tetragonal Ba$_{4}$P$_{2}$S (space group No. 122), (001)-oriented surface by r2SCAN -> surface formation energy 0.6 J m-2
hexagonal Co$_{3}$CsS$_{4}$ (space group No. 191) by r2SCAN (remark: the magnetic order is undecided) -> total magnetic moment per atom 0.5 μB per atom
triclinic Si$_{31}$P$_{2}$Se$_{31}$S$_{32}$ (space group No. 1) by vdW-DF3-opt2 -> formation energy from the elements -0.5 eV/atom
monoclinic Ga$_{3}$InZn$_{10}$O$_{16}$ (space group No. 10) by r2SCAN -> density 5.93 g/cc, energy of cohesion 4.13 eV/atom
orthorhombic Fe$_{3}$Lu$_{2}$O$_{7}$ (space group No. 58) by r2SCAN -> largest local moment 3.71 μB, magnetic polarization J 0.00 T, magnetic energy difference ΔE = E$_{other}$ − E$_{FM}$ (lowest-energy other order) -74 meV per magnetic atom
Zr4O3 (space group R-3m) by r2SCAN -> total magnetic moment per atom 0.0 μB per atom
cubic Rh$_{3}$Co$_{3}$Nb$_{2}$ (space group No. 229), point defect H$_\text{i}$ by r2SCAN -> single-atom hydrogen binding energy in the host 0.35 eV, volume change on inserting one H atom 0.5 Å3, net cell magnetic moment change ΔM for one added H atom -1.22 μB, total moment difference M$_{tot}$(host) − M$_{tot}$(host + one H atom) 1.22 μB
tetragonal Mg$_{2}$K$_{4}$SiAs$_{4}$ (space group No. 121) by HSE06 -> calculated bandgap 2.0 eV
CsMnN2 (space group Fd-3m) by r2SCAN -> incompressibility 116 GPa
Ba2SrIn2O6 (space group C2/c) by HSE06 -> calculated smallest valence-to-conduction band separation at the same k-point 4.22 eV, calculated fundamental gap including spin–orbit effects 3.94 eV, density 6.47 g/cc, energy relative to competing phases 16 meV per atom
KBaPdTaO6 (space group Pnnm) by r2SCAN+rVV10 -> incompressibility 157 GPa
trigonal Al$_{10}$Ni$_{9}$Ca (space group No. 156) by r2SCAN -> density 5.20 g/cc, energy relative to competing phases 32 meV per atom, energy of cohesion 4.60 eV/atom, N(E$_{F}$) 0.37 per eV per atom
orthorhombic CoTaAs (space group No. 62) by r2SCAN -> volume 14 Å³ per atom
alpha-Si$_{3}$N$_{4}$ (space group No. 159), (10-12)-oriented surface by r2SCAN -> surface formation energy 2.9 J m-2; vs measured: Si3N4 (phase not stated): mean surface energy = 1.8 J/m² (clean powder surface)
LaO(NO3) (space group P-62m) by HSE06 -> calculated smallest valence-to-conduction band separation at the same k-point 3.43 eV, calculated fundamental gap including spin–orbit effects 3.27 eV
trigonal Nb$_{6}$Hf$_{3}$C$_{8}$ (space group No. 162) by r2SCAN -> volume 12 Å³ per atom